S substituting for Ni at the metastable form of the coincidence interface of NiAl(110) with N-terminated wurtzite AlN(000-1), one solute atom per 0.93 nm², matched at 8:11 surface cells, rotated by 12.4°, AlN strained by 3.7% and -2.7% | RPBE (remark: the same calculation in r2SCAN missed its lab check; an idealized interface, with no sites tried inside the AlN; the clean interface may be only metastable; a lower, rearranged form isn't counted; the conductor would break within itself first; the fracture surfaces are metastable; includes a transfer of charge that parted faces wouldn't have) | Rice-Wang change in the work of separation per solute atom (negative if embrittling) (solute on the AlN fracture surface): -1.64 eV
Cu substituting for Ni at the Σ3 (112)[1-10] symmetric tilt grain boundary in CsCl-type NiAl, one solute atom per 0.80 nm² | RPBE (remark: not checked against measurements) | Rice-Wang change in the work of separation per solute atom (negative if embrittling) (solute at its most stable site on either fracture surface): -0.31 eV
P at the coincidence-site interface formed by Ru(0001) and 3C-SiC(111) with Si termination, one solute atom per 0.76 nm², matched at 4:3 surface cells, rotated by 30°, SiC strained by 1.4% and 1.4% | r2SCAN (remark: this method missed its lab check; an idealized interface, with no sites tried inside the SiC) | Rice-Wang change in the work of separation per solute atom (negative if embrittling) (solute on the Ru fracture surface): -1.62 eV | change in the work of separation per area (solute on the Ru fracture surface): -0.34 J/m²
interstitial H at the coincidence interface of C54 TiSi2(001) with two sheets of graphene, one solute atom per 0.59 nm², matched at 1:4 surface cells, rotated by 0.1°, graphene strained by -2.8% and -3.4%, with a the shortest axis and c the longest | RPBE+D4 (remark: the same calculation in r2SCAN missed its lab check; an idealized interface, with no sites tried inside the graphene) | Rice-Wang change in the work of separation per solute atom (negative if embrittling) (solute on the graphene fracture surface): 1.51 eV
O-doped Cu(111)/bilayer graphene coincidence interface, one solute atom per 0.66 nm², matched at 12:13 surface cells, rotated by 16.1°, graphene strained by -1.5% and -1.5% | r2SCAN+rVV10 (remark: the same calculation in r2SCAN missed its lab check; an idealized interface, with no sites tried inside the graphene) | Rice-Wang change in the work of separation per solute atom (negative if embrittling) (solute on the graphene fracture surface): 2.88 eV | change in the work of separation per area (solute on the graphene fracture surface): 0.70 J/m²
tin at the coincidence-lattice interface of copper (111) with the aluminum-terminated (0001) face of α-phase Al2O3, one solute atom per 0.72 nm², matched at 13:4 surface cells, rotated by 13.9°, Al2O3 strained by -4.2% and -4.2% | r2SCAN (remark: this method missed its lab check; an idealized interface, with no sites tried inside the Al2O3; the cell's two interfaces act on each other across the thin layer; the fracture surfaces are metastable) | Rice-Wang change in the work of separation per solute atom (negative if embrittling) (solute on the Cu fracture surface): -1.10 eV | change in the work of separation per area (solute on the Cu fracture surface): -0.24 J/m²
Ta impurity at the (11-22) symmetric tilt boundary with [1-100] tilt axis in hexagonal close-packed Ru, one solute atom per 0.95 nm² | PBEsol (remark: only its sign in r2SCAN was checked against measurements) | Rice-Wang change in the work of separation per solute atom (negative if embrittling) (solute at its most stable site on either fracture surface): -0.02 eV
Mn solute atom at the [1-10]-axis Σ11 symmetric tilt CSL boundary on the (113) plane of fcc Ir, one solute atom per 0.86 nm² | r2SCAN (remark: only its sign was checked against measurements) | Rice-Wang change in the work of separation per solute atom (negative if embrittling) (solute at its most stable site on either fracture surface): -0.46 eV | change in the work of separation per area (solute at its most stable site on either fracture surface): -0.09 J/m²
interstitial B at the coincidence interface of C54 TiSi2(001) with Ti-terminated TiN(111), one solute atom per 1.38 nm², matched at 7:19 surface cells, rotated by 4.2°, TiN strained by -3.1% and -3.6%, with a the shortest axis and c the longest | PBEsol (remark: the same calculation in r2SCAN missed its lab check; an idealized interface, with no sites tried inside the TiN; the host has moments that may be an artifact; the interface was relaxed in a higher electronic state; the conductor would break within itself first) | Rice-Wang change in the work of separation per solute atom (negative if embrittling) (solute on the TiN fracture surface): 1.29 eV
Cd at the Σ7 symmetric tilt GB with (321) boundary plane and [-111] rotation axis in fcc Al, one solute atom per 1.19 nm² | r2SCAN (remark: only its sign was checked against measurements) | Rice-Wang change in the work of separation per solute atom (negative if embrittling) (solute at its most stable site on either fracture surface): -0.40 eV | change in the work of separation per area (solute at its most stable site on either fracture surface): -0.05 J/m²
Cd impurity at the (10-12) symmetric tilt boundary with [1-210] tilt axis in hexagonal close-packed Ti, one solute atom per 0.81 nm² | RPBE (remark: only its sign in r2SCAN was checked against measurements; the host has moments that may be an artifact) | Rice-Wang change in the work of separation per solute atom (negative if embrittling) (solute at its most stable site on either fracture surface): -0.90 eV
Ge segregated at the Σ9 (114)[1-10] symmetric tilt grain boundary in bcc Mo, one solute atom per 0.84 nm² | RPBE (remark: only its sign in r2SCAN was checked against measurements) | Rice-Wang change in the work of separation per solute atom (negative if embrittling) (solute at its most stable site on either fracture surface): -1.19 eV
Si at the Rh/TiN coincidence phase boundary with (111) planes facing each other and Ti-terminated TiN, one solute atom per 1.00 nm², matched at 16:13 surface cells, rotated by 13.9°, TiN strained by -0.4% and -0.4% | r2SCAN (remark: this method missed its lab check; an idealized interface, with no sites tried inside the TiN; the conductor would break within itself first) | Rice-Wang change in the work of separation per solute atom (negative if embrittling) (solute on the Rh fracture surface): -0.64 eV | change in the work of separation per area (solute on the Rh fracture surface): -0.10 J/m²
Cl substituting for Al at the Σ5 (210)[001] symmetric tilt grain boundary in RuAl with the CsCl structure, one solute atom per 1.19 nm² | RPBE (remark: not checked against measurements) | Rice-Wang change in the work of separation per solute atom (negative if embrittling) (solute at its most stable site on either fracture surface): -3.65 eV
Mn at the coincidence interface of Cu(111) with N-terminated WC-type TaN(0001), one solute atom per 0.66 nm², matched at 4:3 surface cells, rotated by 30°, TaN strained by -0.6% and -0.6% | r2SCAN (remark: this method missed its lab check; an idealized interface, with no sites tried inside the TaN; the fracture surfaces are metastable) | Rice-Wang change in the work of separation per solute atom (negative if embrittling) (solute on the Cu fracture surface): 0.78 eV | change in the work of separation per area (solute on the Cu fracture surface): 0.19 J/m²
O at the Σ7(111) twist GB in fcc Cu, one solute atom per 1.16 nm² | PBEsol (remark: only its sign in r2SCAN was checked against measurements) | Rice-Wang change in the work of separation per solute atom (negative if embrittling) (solute at its most stable site on either fracture surface): -1.21 eV
W at the coincidence interface of Rh(111) with β-Si3N4(0001), one solute atom per 1.56 nm², matched at 25:3 surface cells, rotated by 30°, Si3N4 strained by 2% and 2% | r2SCAN (remark: this method missed its lab check; an idealized interface, with no sites tried inside the Si3N4; the host has moments that may be an artifact; may not be fully relaxed) | Rice-Wang change in the work of separation per solute atom (negative if embrittling) (solute on the Rh fracture surface): -0.18 eV | change in the work of separation per area (solute on the Rh fracture surface): -0.02 J/m²
interstitial N at the coincidence interface of tetragonal MoSi2(110) with N-terminated TiN(111), one solute atom per 0.71 nm², matched at 4:9 surface cells, rotated by 0.1°, TiN strained by 0.9% and 0.6% | RPBE (remark: the same calculation in r2SCAN missed its lab check; an idealized interface, with no sites tried inside the TiN; the fracture surfaces are metastable) | Rice-Wang change in the work of separation per solute atom (negative if embrittling) (solute on the MoSi2 fracture surface): -1.39 eV
S substituting for Ni at the coincidence interface of NiAl(110) with two sheets of graphene, one solute atom per 1.04 nm², matched at 9:20 surface cells, rotated by 30°, graphene strained by 0.8% and -1.2% | RPBE+D4 (remark: the same calculation in r2SCAN missed its lab check; an idealized interface, with no sites tried inside the graphene) | Rice-Wang change in the work of separation per solute atom (negative if embrittling) (solute on the NiAl fracture surface): -0.33 eV
Cu(111)/Si-terminated 3C-SiC(111) coincidence interface containing Mg, one solute atom per 0.72 nm², matched at 13:9 surface cells, rotated by 13.9°, SiC strained by -1.4% and -1.4% | PBEsol (remark: the same calculation in r2SCAN missed its lab check; an idealized interface, with no sites tried inside the SiC; the conductor would break within itself first; includes a transfer of charge that parted faces wouldn't have) | Rice-Wang change in the work of separation per solute atom (negative if embrittling) (solute on the SiC fracture surface): -1.29 eV
Ag substituting for Ti at the (011) twin boundary in C54 TiSi2, one solute atom per 1.13 nm², with a the shortest axis and c the longest | r2SCAN (remark: not checked against measurements; the fracture surfaces are metastable) | Rice-Wang change in the work of separation per solute atom (negative if embrittling) (solute left where the cleavage finds it): -1.86 eV | change in the work of separation per area (solute left where the cleavage finds it): -0.26 J/m² | free-surface segregation energy from a substitutional site in bulk TiSi2 (negative if bound) (solute left where the cleavage finds it): -2.40 eV
substitutional Al on Si sites at the (011) twin boundary of MnP-type NiSi, one solute atom per 0.66 nm² | RPBE (remark: not checked against measurements) | Rice-Wang change in the work of separation per solute atom (negative if embrittling) (solute at its most stable site on either fracture surface): 0.06 eV
interfacial F at coincident Mo(110)/Ru(0001), one solute atom per 1.05 nm², matched at 15:16 surface cells, rotated by 24.7°, Ru strained by 3% and 0.9% | r2SCAN (remark: this method missed its lab check; an idealized interface, with no sites tried inside the Ru) | Rice-Wang change in the work of separation per solute atom (negative if embrittling) (solute on the Ru fracture surface): -2.86 eV | change in the work of separation per area (solute on the Ru fracture surface): -0.44 J/m²
fluorine at the coincidence-lattice interface of iridium (111) with the tantalum-terminated (0001) face of WC-type TaN, one solute atom per 1.02 nm², matched at 16:13 surface cells, rotated by 13.9°, TaN strained by 2.7% and 2.7% | PBEsol (remark: the same calculation in r2SCAN missed its lab check; an idealized interface, with no sites tried inside the TaN; the conductor would break within itself first) | Rice-Wang change in the work of separation per solute atom (negative if embrittling) (solute on the Ir fracture surface): -0.38 eV
S at the coincidence interface of Mo(001) with TiN(001), one solute atom per 0.79 nm², matched at 8:9 surface cells, rotated by 45°, TiN strained by -0.7% and -0.7% | r2SCAN (remark: this method missed its lab check; an idealized interface, with no sites tried inside the TiN) | Rice-Wang change in the work of separation per solute atom (negative if embrittling) (solute on the Mo fracture surface): -2.79 eV | change in the work of separation per area (solute on the Mo fracture surface): -0.56 J/m²
interstitial O at the metastable form of the coincidence interface of Si-terminated NiSi2(111) with O-terminated α-quartz SiO2(0001), one solute atom per 0.88 nm², matched at 7:4 surface cells, rotated by 19.1°, SiO2 strained by 2.4% and 2.4% | r2SCAN (remark: this method missed its lab check; an idealized interface, with no sites tried inside the SiO2; the partner has distorted; the clean interface may be only metastable; the conductor would break within itself first; the fracture surfaces are metastable; the bare oxygen-rich face may have a lower form) | Rice-Wang change in the work of separation per solute atom (negative if embrittling) (solute on the NiSi2 fracture surface): 0.22 eV | change in the work of separation per area (solute on the NiSi2 fracture surface): 0.04 J/m²
Ti_Al substitutional defect at the Σ5 (310)[001] symmetric tilt GB in CuAl2 (θ), one solute atom per 0.91 nm² | RPBE (remark: not checked against measurements) | Rice-Wang change in the work of separation per solute atom (negative if embrittling) (solute at its most stable site on either fracture surface): 0.41 eV
interstitial N at the coincidence interface of Si-terminated CoSi2(111) with bcc Ta(110), one solute atom per 1.22 nm², matched at 5:8 surface cells, rotated by 24.7°, Ta strained by 0.5% and -1.5% | RPBE (remark: the same calculation in r2SCAN missed its lab check; an idealized interface, with no sites tried inside the Ta; the conductor would break within itself first) | Rice-Wang change in the work of separation per solute atom (negative if embrittling) (solute on the CoSi2 fracture surface): 2.36 eV
P substituting for Co at the coincidence interface of Si-terminated CoSi2(111) with β-Si3N4(0001), one solute atom per 0.49 nm², matched at 4:1 surface cells, rotated by 0°, Si3N4 strained by -1.2% and -1.2% | RPBE (remark: the same calculation in r2SCAN missed its lab check; an idealized interface, with no sites tried inside the Si3N4; the fracture surfaces are metastable) | Rice-Wang change in the work of separation per solute atom (negative if embrittling) (solute on the CoSi2 fracture surface): -0.36 eV
interstitial B at the coincidence interface of RuAl(110) with Ti-terminated TiN(111), one solute atom per 1.64 nm², matched at 13:21 surface cells, rotated by 11.3°, TiN strained by 1.7% and -1.2% | r2SCAN (remark: this method missed its lab check; an idealized interface, with no sites tried inside the TiN; the conductor would break within itself first) | Rice-Wang change in the work of separation per solute atom (negative if embrittling) (solute on the RuAl fracture surface): -0.08 eV | change in the work of separation per area (solute on the RuAl fracture surface): -0.01 J/m²
Cu at the coincidence interface of Rh(111) with Si-terminated 3C-SiC(111), one solute atom per 0.75 nm², matched at 4:3 surface cells, rotated by 30°, SiC strained by 0.7% and 0.7% | r2SCAN (remark: this method missed its lab check; an idealized interface, with no sites tried inside the SiC; the conductor would break within itself first) | Rice-Wang change in the work of separation per solute atom (negative if embrittling) (solute on the Rh fracture surface): -0.15 eV | change in the work of separation per area (solute on the Rh fracture surface): -0.03 J/m²
S in place of an interfacial Ni atom in the NiAl(110)/Ru(0001) coincidence cell, one solute atom per 0.93 nm², matched at 8:15 surface cells, rotated by 30°, Ru strained by -0.2% and -2.2% | r2SCAN (remark: this method missed its lab check; an idealized interface, with no sites tried inside the Ru; the conductor would break within itself first) | Rice-Wang change in the work of separation per solute atom (negative if embrittling) (solute on the NiAl fracture surface): -1.59 eV | change in the work of separation per area (solute on the NiAl fracture surface): -0.27 J/m²